We ran HSE06 on r2SCAN geometries on N_i at the 90° C-core Shockley partial in the basal plane of hexagonal silicon carbide (SiC) in No. 186 (4H polytype, Burgers vector 1/3⟨1-100⟩, line along ⟨11-20⟩, glide plane (0001), core structure: glide set, with the single-period reconstruction, one defect per 12.3 Å of line) (remark: not checked against measurements) and found that its transition level above the bulk valence band (0/-1, in the bulk) is 1.99 eV.